DFT results

Q: What does HSE06 give for hexagonal Ti4InSnC2 in P-6m2, #187 (lattice parameters set to Ti4InAlC2 values)?
A: The DOS within ~0.2 eV of E_F is 0.280 states/eV per atom.

Task: estimate the r2SCAN+SOC result for Cu3SbSe4 in I-42m.
Answer: DOS within ~0.2 eV of E_F 0.255 states/eV per atom

Q: What does r²SCAN give for V2IrC in R3m (-0.5% uniaxial strain along [11-20])?
A: The DOS within ~0.2 eV of E_F is 0.501 states/eV per atom, the Fermi velocity averaged over the Fermi surface is 3.222 10⁵ m/s, the ΔE vs. the undeformed cell is 0.361 meV atom⁻¹ and the uniaxial stress σ (positive in tension) is -2.209 GPa.

Q: What does r²SCAN give for YBaCuFeO5 in P4mm (+2% uniaxial strain along [001]) (remark: not the ground state)?
A: The DOS within ~0.2 eV of E_F is 0.108 states/eV per atom, the spin polarisation near the Fermi level is 33.95 %, the largest atomic spin magnetic moment is 3.797 μ_B, the ΔE vs. the undeformed cell is 1.235 meV atom⁻¹ and the uniaxial stress σ (positive in tension) is 1.478 GPa.

Task: estimate the GGA-PBEsol result for orthorhombic CaScGe2 in Amm2, #38.
Answer: DOS within ~0.2 eV of E_F 0.601 states/eV per atom, Fermi velocity averaged over the Fermi surface 3.635 10⁵ m/s, G_Hill 47.49 GPa, Hill-averaged Young's modulus 116.2 GPa, orientationally averaged unscreened plasma frequency 3.393 eV and bulk resistivity × MFP, directional mean 17.51 10⁻¹⁶ Ω m²

Task: estimate the GGA-PBEsol result for A15 Cr3Pt.
Answer: DOS within ~0.2 eV of E_F 1.480 states/eV per atom, G_Hill 85.72 GPa, Hill-averaged Young's modulus 233.7 GPa, stiffness matrix element C11 473.6 GPa, stiffness matrix element C12 190.1 GPa and stiffness matrix element C44 60.45 GPa

Task: estimate the WC result for tetragonal Ti2Si in P4/nmm, #129.
Answer: DOS within ~0.2 eV of E_F 0.910 states/eV per atom

Q: What does GGA-PBEsol give for MgPt2In in I4/mmm?
A: The DOS within ~0.2 eV of E_F is 0.231 states/eV per atom, the Fermi velocity averaged over the Fermi surface is 10.61 10⁵ m/s, the G_Hill is 63.02 GPa, the Hill-averaged Young's modulus is 166.8 GPa, the stiffness matrix element C11 is 219.3 GPa and the stiffness matrix element C12 is 112.7 GPa.